Relaxed structures from a DFT study of interstitial H near the interface of GeO2 on Ge(110)

They can include metastable forms and reference structures, such as a clean host or a free molecule. Learned potentials proposed many of the starting structures, and made any amorphous part.

A periodic cell (Ge254H9O142, net moment 1 μB), relaxed in HSE06:
405
Lattice="11.3532 12.0419 0 -11.3532 12.0419 0 -0.2367 0.3268 27.2834" pbc="T T T"
Ge -2.871 6.15 0.748
Ge -8.604 14.13 0.7
Ge 2.756 14.158 0.693
Ge -2.876 18.183 0.737
Ge 2.637 6.169 0.773
Ge -8.673 10.113 0.803
Ge 2.657 10.093 0.831
Ge 8.391 10.124 0.809
Ge 2.62 18.218 0.76
Ge 1.334 4.08 0.875
Ge -2.863 10.132 0.923
Ge -10.049 12.173 0.87
Ge 1.318 12.175 0.859
Ge 7.09 12.18 0.928
Ge -4.089 16.045 0.897
Ge 1.306 16.129 0.868
Ge 7.255 16.055 0.874
Ge 7.045 8.116 1.047
Ge -4.291 12.072 0.991
Ge -2.771 13.945 0.967
Ge 8.647 14.019 0.971
Ge 1.214 20.205 1.035
Ge 1.211 8.139 1.06
Ge -4.251 8.158 1.051
Ge 4.237 6.103 2.737
Ge -7.095 14.158 2.704
Ge 4.241 14.169 2.703
Ge 4.23 18.149 2.714
Ge -1.472 6.112 2.829
Ge -7.189 10.111 2.824
Ge 4.165 10.11 2.828
Ge 5.581 12.121 2.835
Ge -5.635 16.146 2.828
Ge 5.71 16.148 2.808
Ge -1.477 18.166 2.819
Ge -1.545 22.182 2.844
Ge -0.029 0.048 2.927
Ge -0.006 4.134 2.931
Ge -1.468 10.13 2.922
Ge -5.762 12.109 2.892
Ge -0.004 12.11 2.933
Ge -0.033 16.169 2.922
Ge -1.358 2.1 2.967
Ge -5.728 8.12 2.971
Ge 5.622 8.118 3.002
Ge -1.39 14.128 2.953
Ge -0.115 20.197 3.038
Ge -0.086 8.12 3.079
Ge 2.853 6.097 4.817
Ge 7.015 12.139 4.838
Ge -8.531 14.144 4.753
Ge 2.823 14.157 4.76
Ge 2.833 18.15 4.79
Ge 1.421 4.116 4.9
Ge -2.892 6.105 4.854
Ge -8.546 10.104 4.868
Ge -2.906 10.138 4.893
Ge 2.812 10.11 4.875
Ge 8.438 10.14 4.869
Ge -9.937 12.116 4.886
Ge -4.332 12.135 4.888
Ge 1.426 12.129 4.897
Ge -2.894 14.134 4.882
Ge 8.457 14.14 4.87
Ge -4.308 16.148 4.887
Ge 1.406 16.161 4.886
Ge 7.038 16.151 4.87
Ge -2.891 18.15 4.853
Ge 1.392 20.148 4.942
Ge -4.309 8.116 4.961
Ge 1.422 8.092 4.969
Ge 7.046 8.116 4.98
Ge 5.625 12.143 6.847
Ge -7.149 14.14 6.809
Ge 4.205 14.149 6.807
Ge 4.223 18.158 6.838
Ge -1.459 2.099 6.859
Ge -0.036 4.106 6.879
Ge -1.463 6.106 6.869
Ge 4.237 6.107 6.859
Ge -0.041 8.105 6.923
Ge -7.127 10.115 6.869
Ge -1.458 10.119 6.871
Ge 4.229 10.118 6.874
Ge -11.393 12.132 6.864
Ge -5.729 12.137 6.884
Ge -0.038 12.132 6.872
Ge -1.455 14.141 6.868
Ge -5.714 16.138 6.884
Ge 5.633 16.148 6.871
Ge -0.035 16.151 6.878
Ge -1.466 18.149 6.871
Ge -0.048 20.15 6.912
Ge -1.463 22.165 6.85
Ge -5.71 8.111 6.962
Ge 5.643 8.112 6.977
Ge -8.573 10.114 8.849
Ge -4.278 12.135 8.849
Ge 7.072 12.137 8.822
Ge -8.58 14.14 8.815
Ge 2.772 14.142 8.813
Ge 2.799 18.158 8.848
Ge 1.371 4.119 8.888
Ge -2.862 6.108 8.902
Ge 2.801 6.111 8.859
Ge 1.37 8.102 8.914
Ge -2.874 10.114 8.878
Ge 2.781 10.116 8.856
Ge 8.477 10.117 8.862
Ge -9.991 12.127 8.871
Ge 1.364 12.128 8.878
Ge -2.862 14.143 8.87
Ge 8.487 14.146 8.859
Ge -4.284 16.143 8.876
Ge 7.065 16.149 8.865
Ge 1.371 16.164 8.886
Ge -2.864 18.15 8.907
Ge 1.364 20.146 8.905
Ge -4.288 8.103 8.966
Ge 7.065 8.105 8.975
Ge -7.112 10.106 10.812
Ge 4.238 10.107 10.822
Ge -5.724 12.125 10.806
Ge 5.626 12.125 10.786
Ge -7.14 14.136 10.798
Ge 4.211 14.137 10.795
Ge -5.729 16.139 10.847
Ge 5.621 16.142 10.84
Ge -1.441 2.132 10.852
Ge -0.037 4.133 10.903
Ge 4.21 6.099 10.879
Ge -0.026 8.111 10.927
Ge -1.456 10.099 10.871
Ge -0.061 12.125 10.881
Ge -1.437 14.173 10.861
Ge -0.037 16.177 10.902
Ge 4.208 18.144 10.869
Ge -0.03 20.155 10.921
Ge -1.459 22.143 10.858
Ge -0.063 24.168 10.871
Ge -1.494 6.12 10.959
Ge -5.713 8.101 10.984
Ge 5.637 8.101 10.992
Ge -1.496 18.163 10.965
Ge -4.189 12.131 12.697
Ge 7.155 12.129 12.682
Ge -8.448 10.148 12.833
Ge 2.9 10.15 12.847
Ge -9.941 12.087 12.823
Ge 1.408 12.089 12.837
Ge -8.567 14.112 12.787
Ge 2.781 14.114 12.784
Ge -2.886 14.176 12.823
Ge 8.456 14.175 12.807
Ge 1.367 4.077 12.918
Ge 2.798 6.1 12.894
Ge 1.453 8.142 12.893
Ge -2.864 10.077 12.865
Ge 8.486 10.076 12.853
Ge -4.412 16.135 12.902
Ge 1.365 16.123 12.916
Ge 6.938 16.137 12.896
Ge 2.795 18.144 12.883
Ge 1.452 20.187 12.886
Ge -2.98 6.103 12.968
Ge -2.985 18.147 12.977
Ge -4.367 8.141 13.081
Ge 6.981 8.144 13.087
Ge -5.479 12.303 14.7
Ge 5.861 12.3 14.686
Ge -1.504 1.941 14.802
Ge -0.042 8.065 14.826
Ge -6.989 10.374 14.825
Ge 4.357 10.375 14.842
Ge -0.053 12.013 14.795
Ge -1.491 13.991 14.823
Ge -7.157 14.071 14.778
Ge 4.189 14.072 14.773
Ge -0.042 20.105 14.821
Ge -1.461 22.079 14.838
Ge -0.061 24.053 14.769
Ge -0.158 3.994 14.872
Ge -1.452 6.07 14.898
Ge -1.459 10.04 14.851
Ge -0.153 16.051 14.877
Ge -5.917 16.182 14.892
Ge 5.432 16.179 14.886
Ge -1.459 18.119 14.911
Ge 4.136 6.24 14.967
Ge 4.134 18.279 14.954
Ge -5.84 8.251 15.17
Ge 5.515 8.256 15.184
H -2.343 10.03 16.1
H 9.005 10.034 16.084
O -8.221 10.683 16.051
O 3.166 10.696 16.104
O -4.321 12.397 16.088
O 7.012 12.394 16.077
O -8.251 13.653 16.119
O 3.09 13.662 16.113
O -4.634 16.01 16.11
O 6.699 16.005 16.117
O 3 6.222 16.334
O -10.574 11.962 16.329
O 3.003 18.256 16.324
O 0.827 4.045 16.354
O 0.797 8.114 16.392
O 0.793 11.938 16.352
O 0.84 16.13 16.353
O 0.79 20.139 16.391
O -2.292 6.312 16.455
O -2.267 18.386 16.482
Ge -8.888 12.141 16.718
Ge 2.475 12.155 16.747
Ge -2.895 13.274 16.685
Ge 8.446 13.264 16.665
O -5.218 8.178 16.843
O 6.145 8.185 16.853
H -5.022 11.44 17.209
H 6.343 11.427 17.227
Ge 2.016 7.289 17.294
Ge 2.017 19.318 17.286
O -5.728 10.902 17.621
O 5.653 10.901 17.675
O 9.199 12.062 17.74
O -0.195 13.972 17.733
O -0.236 1.908 17.766
O -2.116 12.086 17.758
Ge -4.457 15.747 17.82
Ge 6.894 15.736 17.824
Ge 0.233 3.561 17.92
O -3.37 14.411 17.931
O 7.994 14.409 17.912
Ge 0.254 15.629 17.916
Ge -2.217 5.802 18.117
O 2.908 8.543 18.09
Ge -2.21 17.854 18.14
O 2.916 20.575 18.068
Ge -5.252 9.339 18.177
Ge 6.117 9.326 18.206
O -1.107 4.522 18.439
O -8.641 12.233 18.426
O -1.107 16.561 18.436
O -3.79 5.138 18.518
O 1.281 6.317 18.537
O 2.729 12.289 18.454
O -3.79 17.19 18.517
O 1.3 18.356 18.547
O 5.439 15.241 18.64
O -5.934 15.263 18.605
O -3.63 9.291 18.827
Ge 10.396 12.745 18.813
Ge -0.906 12.785 18.807
O 7.729 9.238 18.867
O 1.507 3.606 19.09
O 1.519 15.655 19.097
O -1.863 7.125 19.201
O -1.86 19.146 19.264
O 0.162 11.546 19.404
O 0.117 23.531 19.36
O 3.787 5.288 19.466
O 3.811 17.319 19.472
Ge 2.051 5.17 19.609
O 5.092 9.018 19.581
O -6.274 9.054 19.559
Ge 2.075 17.212 19.622
Ge -7.981 8.866 19.715
Ge 3.379 8.872 19.734
Ge -9.556 11.674 19.791
Ge 1.846 11.721 19.84
Ge -3.067 8.119 19.977
Ge -6.587 16.006 20.037
Ge -3.075 20.129 20.046
Ge 4.79 16.003 20.063
O -1.471 1.628 20.181
O -1.407 13.756 20.155
O -4.403 7.097 20.414
O -8.909 10.177 20.374
O 2.487 10.209 20.389
O -4.378 19.082 20.509
O 3.123 7.62 20.903
O 3.138 19.656 20.89
O -7.705 15.099 20.996
O 3.678 15.101 21.027
O -3.773 12.689 21.072
O -9.449 12.849 21.066
O 1.97 12.861 21.146
O -5.248 16.416 21.055
O 6.128 16.456 21.069
O 1.478 5.439 21.226
O 1.507 17.481 21.241
O 7.523 12.778 21.344
O -2.534 8.93 21.432
O -6.711 12.494 21.406
O -2.566 20.991 21.48
Ge -2.367 13.604 21.576
Ge -4.678 5.946 21.661
O 4.692 12.534 21.668
Ge 9.004 13.632 21.659
Ge -4.702 17.912 21.73
Ge -8.04 13.581 21.756
Ge 3.353 13.62 21.868
Ge 1.967 6.923 21.985
O -5.031 10.335 22.013
Ge -5.124 12.079 21.984
Ge 1.986 18.975 21.989
O -2.658 3.226 22.096
O -2.812 15.179 22.111
O 0.565 7.927 22.21
O 6.306 10.387 22.199
O 0.578 19.974 22.203
Ge 6.246 12.131 22.328
O -5.989 6.617 22.605
O 5.331 6.551 22.644
O -3.266 5.757 22.68
Ge -3.609 9.54 22.677
Ge 7.729 9.528 22.758
O -3.351 17.68 22.817
O -1.35 13.008 22.857
O 10.018 13.021 22.93
O 0.029 10.552 23.043
O 0.031 22.602 23.042
O -8.497 13.838 23.426
Ge -2.728 4.283 23.458
O 2.67 6.491 23.522
O 2.921 13.927 23.528
Ge -2.764 16.192 23.515
O 2.701 18.577 23.531
Ge 0.26 8.933 23.591
O -2.813 10.779 23.566
O 8.556 10.754 23.647
O -4.967 12.799 23.556
Ge 0.262 20.98 23.582
Ge -1.261 11.519 23.716
O -4.106 8.344 23.82
O 7.229 8.273 23.834
Ge 10.104 11.512 23.754
O 6.401 12.787 23.941
Ge 5.747 7.398 24.092
Ge -5.59 7.467 24.061
O -1.162 16.469 24.147
O -1.161 4.516 24.189
O -6.748 15.709 24.421
O 4.548 15.999 24.375
O -1.189 20.451 24.432
O -1.181 8.393 24.451
O 4.442 8.472 24.598
O -6.814 8.614 24.578
O 7.42 15.856 24.635
O 1.755 4.195 24.73
O 1.591 8.762 24.738
H -7.378 12.242 24.705
Ge -8.344 15.017 24.712
O 1.586 20.813 24.736
Ge 3.071 15.148 24.767
O -3.798 15.639 24.8
O 1.73 16.276 24.779
Ge 2.062 7.081 25.03
H 4.007 12.299 25.025
Ge -5.9 12.368 24.971
Ge 2.037 19.126 25.035
O 0.182 2.121 25.165
Ge 0.082 3.873 25.229
O 0.188 14.139 25.191
Ge 0.065 15.888 25.238
Ge 5.94 16.574 25.242
O -5.266 6.267 25.271
Ge 5.48 12.217 25.325
O -0.96 11.652 25.416
O 10.435 11.655 25.448
O -5.265 18.306 25.366
O 0.479 6.4 25.491
Ge -5.381 15.373 25.455
O 0.446 18.454 25.467
O 5.996 10.556 25.646
O -5.34 10.846 25.655
Ge -0.88 7.461 25.902
Ge -0.896 19.526 25.889
H 5.347 6.223 25.981
Ge 4.752 9.406 26.049
Ge -6.506 9.582 26.014
O -5.393 13.688 26.003
O -8.222 14.267 26.3
O 3.235 14.384 26.334
Ge -0.511 1.047 26.371
O 3.107 6.74 26.388
Ge -0.528 13.057 26.375
O -2.259 18.624 26.447
O 3.085 18.808 26.386
O -2.25 6.56 26.452
O 3.377 10.313 26.607
O -7.936 10.39 26.587
O 5.966 13.062 26.764
O -2.012 13.882 26.828
O 9.349 13.917 26.802
O -0.193 4.239 26.925
H 9.04 10.411 26.855
H -2.247 10.458 26.945
O 5.76 16.164 26.915
O -0.228 16.286 26.925
O -5.624 16.223 26.956
O -5.82 8.483 27.146
O -0.389 8.538 27.182
O -0.389 20.608 27.159
O 5.376 8.328 27.251

A periodic cell (Ge254H9O142, charge -1), relaxed in HSE06:
405
Lattice="11.3532 12.0419 0 -11.3532 12.0419 0 -0.2367 0.3268 27.2834" pbc="T T T"
Ge -2.876 6.12 0.722
Ge 2.665 10.045 0.748
Ge 2.756 14.127 0.694
Ge -8.578 14.153 0.7
Ge -8.718 10.102 0.803
Ge -2.933 10.088 0.81
Ge 8.389 10.105 0.814
Ge 1.327 12.142 0.831
Ge -10.044 12.208 0.807
Ge -2.878 18.166 0.755
Ge 2.604 18.207 0.774
Ge 1.34 4.08 0.945
Ge 2.823 6.014 0.942
Ge 1.337 7.992 0.878
Ge -4.251 12.137 0.938
Ge 7.112 12.18 0.926
Ge -4.069 16.011 0.884
Ge 7.232 16.044 0.887
Ge 1.312 16.108 0.875
Ge -4.298 8.094 1.04
Ge -2.688 13.978 1.007
Ge 8.652 14.038 0.99
Ge 7.035 8.091 1.068
Ge 1.19 20.19 1.055
Ge -7.094 14.164 2.707
Ge 4.243 14.152 2.701
Ge 4.22 18.145 2.723
Ge -1.45 6.104 2.794
Ge -7.199 10.108 2.808
Ge -1.478 10.079 2.817
Ge 4.147 10.086 2.795
Ge -5.763 12.107 2.842
Ge 5.577 12.097 2.817
Ge -5.632 16.145 2.829
Ge 5.696 16.142 2.817
Ge -1.479 18.14 2.836
Ge -1.534 22.179 2.842
Ge -0.012 8.091 2.925
Ge -11.36 12.088 2.889
Ge 0.009 12.055 2.908
Ge -0.014 16.155 2.936
Ge -1.352 2.087 2.986
Ge -0.005 4.119 2.971
Ge 4.223 6.076 2.958
Ge -5.738 8.116 2.984
Ge 5.606 8.099 3.029
Ge -1.331 14.096 2.987
Ge -0.13 20.176 3.055
Ge -2.877 6.103 4.826
Ge -2.877 10.107 4.84
Ge -4.312 12.106 4.833
Ge 7.008 12.123 4.831
Ge -8.524 14.138 4.758
Ge 2.818 14.133 4.752
Ge 2.835 18.144 4.8
Ge 1.419 4.103 4.938
Ge 1.392 8.09 4.922
Ge -8.544 10.102 4.862
Ge 2.818 10.084 4.862
Ge 8.452 10.139 4.872
Ge -9.938 12.112 4.871
Ge 1.429 12.093 4.883
Ge -2.874 14.109 4.887
Ge 8.452 14.122 4.875
Ge -4.292 16.117 4.875
Ge 1.419 16.15 4.898
Ge 7.049 16.146 4.863
Ge -2.895 18.132 4.863
Ge 1.394 20.142 4.946
Ge 2.832 6.096 4.959
Ge -4.304 8.105 4.96
Ge 7.061 8.117 4.981
Ge -1.461 10.11 6.848
Ge -5.712 12.122 6.841
Ge 5.624 12.128 6.843
Ge -7.138 14.127 6.805
Ge 4.208 14.137 6.798
Ge 4.23 18.151 6.841
Ge -1.467 2.086 6.868
Ge -0.044 4.091 6.899
Ge -1.465 6.098 6.858
Ge 4.248 6.1 6.94
Ge -0.046 8.1 6.894
Ge -7.122 10.107 6.862
Ge 4.233 10.101 6.865
Ge -11.386 12.129 6.86
Ge -0.029 12.114 6.863
Ge -1.444 14.122 6.872
Ge -5.705 16.125 6.878
Ge -0.032 16.139 6.882
Ge 5.639 16.139 6.862
Ge -1.46 18.14 6.872
Ge -0.045 20.144 6.916
Ge -1.455 22.163 6.855
Ge -5.704 8.105 6.963
Ge 5.658 8.104 6.985
Ge -8.567 10.111 8.847
Ge 2.787 10.103 8.848
Ge -4.278 12.128 8.825
Ge 7.07 12.128 8.82
Ge -8.57 14.133 8.815
Ge 2.778 14.133 8.808
Ge 1.373 4.11 8.9
Ge -2.862 6.103 8.896
Ge 2.804 6.104 8.91
Ge 1.369 8.094 8.892
Ge -2.873 10.109 8.86
Ge 8.485 10.114 8.867
Ge -9.985 12.124 8.87
Ge 1.372 12.116 8.87
Ge -2.855 14.132 8.869
Ge 8.484 14.136 8.866
Ge -4.278 16.133 8.874
Ge 7.065 16.142 8.86
Ge 1.377 16.156 8.889
Ge -2.858 18.141 8.909
Ge 2.804 18.151 8.851
Ge 1.371 20.141 8.904
Ge -4.288 8.099 8.969
Ge 7.077 8.101 8.982
Ge -7.114 10.104 10.817
Ge 4.242 10.098 10.815
Ge -5.723 12.121 10.789
Ge 5.629 12.118 10.785
Ge -7.139 14.133 10.803
Ge 4.214 14.131 10.791
Ge -5.724 16.135 10.849
Ge 5.623 16.138 10.834
Ge -1.44 2.126 10.857
Ge -0.036 4.128 10.91
Ge 4.217 6.095 10.911
Ge -0.024 8.107 10.909
Ge -1.454 10.095 10.856
Ge -0.053 12.118 10.874
Ge -1.431 14.164 10.86
Ge -0.031 16.17 10.907
Ge 4.21 18.14 10.873
Ge -0.024 20.151 10.92
Ge -1.451 22.142 10.861
Ge -0.056 24.166 10.875
Ge -1.494 6.117 10.956
Ge -5.713 8.1 10.989
Ge 5.647 8.097 10.998
Ge -1.489 18.158 10.965
Ge -4.194 12.126 12.685
Ge 7.16 12.127 12.68
Ge -8.45 10.149 12.843
Ge 2.907 10.141 12.839
Ge -9.944 12.088 12.836
Ge 1.417 12.083 12.831
Ge -8.57 14.113 12.792
Ge 2.79 14.109 12.784
Ge -2.889 14.17 12.814
Ge 8.461 14.173 12.814
Ge 1.363 4.079 12.926
Ge 2.803 6.096 12.914
Ge 1.456 8.137 12.878
Ge -2.859 10.077 12.855
Ge 8.496 10.079 12.858
Ge -4.406 16.132 12.903
Ge 1.369 16.116 12.924
Ge 6.942 16.137 12.886
Ge 2.797 18.141 12.889
Ge 1.453 20.184 12.887
Ge -2.983 6.106 12.968
Ge -2.977 18.146 12.976
Ge -4.369 8.146 13.088
Ge 6.991 8.146 13.093
Ge -5.486 12.302 14.691
Ge 5.869 12.296 14.686
Ge -1.501 1.95 14.815
Ge -0.041 8.06 14.808
Ge -1.452 10.039 14.841
Ge -6.997 10.38 14.842
Ge 4.36 10.374 14.838
Ge -0.05 12.016 14.785
Ge -1.5 13.982 14.811
Ge -7.159 14.074 14.78
Ge 4.204 14.075 14.77
Ge -0.04 20.108 14.822
Ge -1.456 22.085 14.847
Ge -0.055 24.061 14.793
Ge -0.163 4.008 14.878
Ge -1.464 6.079 14.907
Ge -0.16 16.038 14.88
Ge -5.905 16.175 14.897
Ge 5.442 16.186 14.877
Ge -1.453 18.116 14.91
Ge 4.151 6.236 14.974
Ge 4.135 18.283 14.961
Ge -5.843 8.258 15.185
Ge 5.524 8.257 15.19
H -2.343 10.024 16.083
H 9.006 10.028 16.09
O -8.217 10.699 16.077
O 3.128 10.711 16.055
O -4.33 12.398 16.078
O 7.028 12.381 16.072
O -8.247 13.662 16.127
O 3.111 13.676 16.115
O -4.632 15.978 16.12
O 6.728 16.02 16.091
O 0.835 4.077 16.347
O 3.021 6.213 16.339
O 0.789 11.995 16.347
O 3.001 18.266 16.33
O 0.806 8.099 16.366
O -10.567 11.97 16.354
O 0.814 16.091 16.369
O 0.802 20.159 16.385
O -2.28 6.363 16.471
O -2.282 18.372 16.471
Ge -8.882 12.158 16.749
Ge 2.477 12.171 16.736
Ge -2.895 13.262 16.678
Ge 8.447 13.27 16.671
O -5.238 8.182 16.864
O 6.16 8.192 16.858
H -5.027 11.44 17.213
H 6.316 11.438 17.217
Ge 2.024 7.285 17.281
Ge 2.017 19.331 17.292
O -5.736 10.905 17.621
O 5.61 10.902 17.628
O -0.228 1.949 17.745
O -2.134 12.041 17.727
O 9.229 12.081 17.735
O -0.272 13.965 17.776
Ge -4.456 15.722 17.833
Ge 6.886 15.749 17.803
Ge 0.249 3.602 17.92
O -3.356 14.393 17.935
O 7.958 14.401 17.917
Ge 0.212 15.611 17.934
O 2.913 8.566 18.036
Ge -2.225 5.831 18.131
Ge -2.228 17.865 18.137
O 2.901 20.588 18.089
Ge -5.267 9.347 18.199
Ge 6.099 9.346 18.2
O -1.114 4.544 18.42
O 2.74 12.292 18.441
O -3.798 5.148 18.502
O 1.294 6.31 18.517
O -8.628 12.274 18.456
O -1.114 16.587 18.461
O -3.797 17.178 18.513
O 1.278 18.357 18.53
O -5.927 15.229 18.62
O 5.393 15.269 18.561
Ge -0.935 12.711 18.808
Ge 10.419 12.789 18.804
O -3.65 9.288 18.85
O 7.717 9.323 18.86
O 1.524 3.626 19.082
O 1.491 15.646 19.1
O -1.896 7.136 19.246
O -1.88 19.192 19.221
O 0.183 11.492 19.338
O 0.142 23.601 19.398
O 3.807 5.264 19.463
O 3.775 17.317 19.473
Ge 2.067 5.19 19.628
O 5.071 9.031 19.568
O -6.291 9.071 19.581
Ge 2.039 17.211 19.611
Ge -8.001 8.891 19.737
Ge 3.355 8.858 19.7
Ge -9.53 11.738 19.845
Ge 1.848 11.706 19.817
Ge -3.11 8.125 20.025
Ge 4.757 15.983 20.017
Ge -3.084 20.187 20.011
O -1.499 1.692 20.137
Ge -6.577 15.986 20.052
O -1.467 13.562 20.206
O -4.443 7.084 20.424
O -8.909 10.215 20.394
O 2.506 10.211 20.376
O -4.416 19.138 20.387
O 3.013 7.566 20.781
O 3.102 19.672 20.899
O -7.683 15.103 21.037
O 3.664 15.07 20.993
O -5.197 16.423 21.015
O 6.125 16.411 20.987
O 1.957 12.846 21.123
O -9.423 12.889 21.137
O 1.439 5.429 21.218
O 1.454 17.491 21.22
O 7.542 12.712 21.302
O -3.916 12.877 21.36
O -2.632 8.968 21.478
O -2.577 20.994 21.478
Ge -4.712 5.889 21.634
Ge 8.987 13.633 21.619
Ge -4.66 17.955 21.611
O -6.73 12.533 21.704
O 4.693 12.525 21.675
Ge -2.382 13.64 21.655
Ge -8.052 13.643 21.898
Ge 3.339 13.6 21.855
Ge 1.877 6.951 21.967
O -2.533 15.326 21.975
Ge 1.942 18.974 21.981
O -2.773 3.192 22.082
O 0.44 7.936 22.063
O -5.088 10.421 22.165
O 6.318 10.375 22.238
O 0.545 19.985 22.2
Ge 6.257 12.123 22.313
Ge -5.16 12.161 22.344
O -6.061 6.5 22.569
O 5.38 6.546 22.572
O -3.23 17.809 22.613
O -3.332 5.711 22.685
Ge -3.692 9.542 22.761
Ge 7.755 9.534 22.789
O -0.169 10.526 22.915
O 10.048 13.026 22.851
O -1.466 13.046 23.003
O 0.047 22.61 23.07
Ge -2.669 16.333 23.372
Ge -2.767 4.239 23.46
O 2.636 6.645 23.465
Ge 0.127 8.902 23.478
O 2.873 13.91 23.505
O -8.522 13.951 23.542
O 2.633 18.525 23.517
Ge 0.248 20.981 23.592
O 8.602 10.749 23.677
O -2.905 10.762 23.693
Ge -1.338 11.495 23.75
Ge 10.131 11.561 23.746
O -4.213 8.268 23.8
O 7.258 8.268 23.86
O 6.447 12.797 23.915
Ge -5.664 7.345 24.026
Ge 5.783 7.357 24.041
O -5.012 12.79 23.966
O -1.211 4.457 24.142
O -1.134 16.576 24.165
O -6.734 15.849 24.346
O -1.308 8.371 24.383
O 4.544 15.915 24.374
O -1.196 20.439 24.446
O -3.884 15.788 24.49
O -6.953 8.394 24.592
O 4.517 8.442 24.59
O 1.42 8.817 24.614
O 7.4 15.781 24.646
O 1.575 20.796 24.735
O 1.87 4.367 24.848
Ge 3.049 15.105 24.767
Ge -8.287 15.158 24.794
O 1.745 16.273 24.816
H 4.062 12.299 24.992
Ge 2.038 19.114 25.034
Ge 2.152 7.194 25.118
H -7.401 12.28 25.051
O 0.301 6.254 25.183
O 0.172 14.17 25.171
Ge 0.065 15.92 25.247
Ge -5.349 16.445 25.193
O 0.251 2.425 25.253
Ge 0.137 4.255 25.263
O -5.296 6.181 25.253
Ge -5.926 12.177 25.336
Ge 5.534 12.225 25.304
Ge 5.928 16.491 25.254
O -5.248 18.193 25.254
O -0.92 11.635 25.428
O 10.488 11.838 25.411
O 0.448 18.448 25.501
O -5.402 10.507 25.581
O 6.066 10.563 25.617
Ge -0.949 7.346 25.759
Ge -0.903 19.513 25.902
Ge -6.612 9.341 26.032
Ge 4.821 9.416 26.009
Ge -0.469 1.258 26.314
O 3.216 14.327 26.328
O -8.099 14.361 26.349
O -2.369 6.555 26.385
Ge -0.515 13.067 26.354
O 3.065 18.791 26.4
O -2.277 18.619 26.453
O -7.984 10.25 26.598
O 3.47 10.35 26.575
O 6.005 13.062 26.749
H -2.297 10.363 26.845
O -5.43 12.967 26.8
O -2.001 13.885 26.825
O 9.348 13.999 26.814
O -5.392 15.93 26.837
H 9.033 10.381 26.855
O 5.736 16.111 26.933
O -0.236 16.282 26.942
O -0.197 4.433 27.011
H 4.544 6.576 26.999
O -0.334 8.293 27.102
O 3.934 5.842 27.167
O -5.945 8.292 27.227
O 5.408 8.293 27.198
O -0.411 20.596 27.176
